formula	symmetry	system	experimental value	method	remark	result
PtS2TaTe2	P2/m	-	-	rSCAN	-	density of electronic states g(E) within roughly 0.2 eV on either side of the Fermi level 0.601 states/eV per atom
Mo2ReS3Se3	P3m1	-	-	SCAN	-	density of electronic states g(E) within roughly 0.2 eV on either side of the Fermi level 0.424 states/eV per atom
palladium iridium germanide (Pd3IrGe4)	C2/m	at the lattice parameters of Co3IrGe4	-	HSE12s	-	density of electronic states g(E) within roughly 0.2 eV on either side of the Fermi level 0.248 states/eV per atom
CoMn2O4S2	Cm	-1.6% axial strain in the [010] direction	-	PBEsol+SOC	-	density of electronic states g(E) within roughly 0.2 eV on either side of the Fermi level 0.380 states/eV per atom; largest atomic spin magnetic moment 2.764 μ_B; magnitude of the largest atomic orbital magnetic moment 0.018 μ_B
hafnium tantalum selenide (Hf2TaSe6)	R-3	(0001) plane strained biaxially by +0.8%	-	r²SCAN+D3(BJ)	-	density of electronic states g(E) within roughly 0.2 eV on either side of the Fermi level 0.426 states/eV per atom; energy relative to the unstrained structure 1.426 meV per atom; average in-plane stress (σxx + σyy)/2 (tensile > 0) 1.218 GPa
epsilon-NTi2	-	biaxially strained by +2.4% in the (100) plane, cell otherwise fixed	-	r²SCAN+D3(BJ)	-	density of electronic states g(E) within roughly 0.2 eV on either side of the Fermi level 0.475 states/eV per atom; energy relative to the unstrained structure 21.39 meV per atom; average in-plane stress (σxx + σyy)/2 (tensile > 0) 11.26 GPa
AlB2-type B2Mo	-	+0.5% axial strain in the [1-100] direction	-	HISS	-	density of electronic states g(E) within roughly 0.2 eV on either side of the Fermi level 0.389 states/eV per atom; average vF 8.038 10⁵ m/s; energy relative to the unstrained structure 0.286 meV per atom; uniaxial tensile stress (negative in compression) 2.218 GPa
Cu5CoPd3Pt intermetallic	Pmm2	-	-	vdW-DF2	-	density of electronic states g(E) within roughly 0.2 eV on either side of the Fermi level 0.733 states/eV per atom; spin polarisation of the electronic states near the Fermi level -41.58 %; largest atomic spin magnetic moment 1.736 μ_B
neptunium manganese silicide (NpMn2Si2)	I4/mmm	-	-	optB86b-vdW+SOC	-	density of electronic states g(E) within roughly 0.2 eV on either side of the Fermi level 1.635 states/eV per atom; largest atomic spin magnetic moment 2.753 μ_B; magnitude of the largest atomic orbital magnetic moment 2.897 μ_B
MgZrBi	P4/nmm	-	-	LAK	-	density of electronic states g(E) within roughly 0.2 eV on either side of the Fermi level 0.354 states/eV per atom
Ti6CoPt intermetallic	I4/mmm	-	-	DFT-PBEsol	-	density of electronic states g(E) within roughly 0.2 eV on either side of the Fermi level 1.198 states/eV per atom
barium silicide (Ba3Si4)	Immm	-	-	SCAN+rVV10	-	density of electronic states g(E) within roughly 0.2 eV on either side of the Fermi level 0.505 states/eV per atom
yttrium cobalt carbide (Y3CoC4)	C2/m	at the lattice parameters of Ca3CoC4	-	DFT-r2SCAN	-	density of electronic states g(E) within roughly 0.2 eV on either side of the Fermi level 0.355 states/eV per atom; GH 33.62 GPa; Young's modulus (Voigt–Reuss–Hill average) 88.14 GPa; Poisson's ratio (Voigt–Reuss–Hill average) 0.311; speed of sound (longitudinal, polycrystalline) 4.912 km/s; S-wave velocity of the polycrystalline material 2.573 km/s
Sc4RuCu2Zn intermetallic	R-3m	-	-	HSEsol	-	density of electronic states g(E) within roughly 0.2 eV on either side of the Fermi level 0.501 states/eV per atom
1T-NbS2	P-3m1	-0.5% axial strain in the [0001] direction	-	mBEEF	-	density of electronic states g(E) within roughly 0.2 eV on either side of the Fermi level 0.603 states/eV per atom; average vF 4.490 10⁵ m/s
yttrium scandium oxide (Y2Sc2O)	P4/mmm	-	-	DFT-PBEsol	-	density of electronic states g(E) within roughly 0.2 eV on either side of the Fermi level 1.071 states/eV per atom; GH 47.24 GPa; Young's modulus (Voigt–Reuss–Hill average) 117.3 GPa; c11 109.5 GPa; c12 40.48 GPa; c13 61.73 GPa
yttrium titanium nitride (Y4TiN5)	I4/m	-	-	DFT-HSE06	-	density of electronic states g(E) within roughly 0.2 eV on either side of the Fermi level 0.151 states/eV per atom
hafnium titanium vanadium nitride (HfTi2V2N5)	R3m	-	-	DFT-HSE06	-	density of electronic states g(E) within roughly 0.2 eV on either side of the Fermi level 0.379 states/eV per atom
zirconium niobium aluminum nitride (ZrNb3AlN5)	Imm2	at the lattice parameters of ZrNb3CrN5	-	WC	-	density of electronic states g(E) within roughly 0.2 eV on either side of the Fermi level 0.449 states/eV per atom
TaNi intermetallic	Pm-3m	-	-	DFT-HSE06	doubtful: a missing or small moment may come from starting with too little spin, or none	density of electronic states g(E) within roughly 0.2 eV on either side of the Fermi level 1.188 states/eV per atom; average vF 3.703 10⁵ m/s
rhombohedral O3V2	-	-	ordered moment 1.2 μB (for V)	TM	-	density of electronic states g(E) within roughly 0.2 eV on either side of the Fermi level 0.587 states/eV per atom; spin polarisation of the electronic states near the Fermi level 94.02 %; largest atomic spin magnetic moment 1.859 μ_B
C5NbSi3Ti	P3m1	+1% axial strain in the [0001] direction	-	DFT-r2SCAN	-	density of electronic states g(E) within roughly 0.2 eV on either side of the Fermi level 0.288 states/eV per atom; energy relative to the unstrained structure 1.175 meV per atom; uniaxial tensile stress (negative in compression) 3.497 GPa
bismuth iron aluminum oxide (Bi2FeAlO6)	P4/mmm	-	-	OFR2	-	density of electronic states g(E) within roughly 0.2 eV on either side of the Fermi level 0.363 states/eV per atom; spin polarisation of the electronic states near the Fermi level -95.02 %; largest atomic spin magnetic moment 0.870 μ_B
La4Ir3Zn intermetallic	Pmm2	-	-	vdW-DF-cx	-	density of electronic states g(E) within roughly 0.2 eV on either side of the Fermi level 0.643 states/eV per atom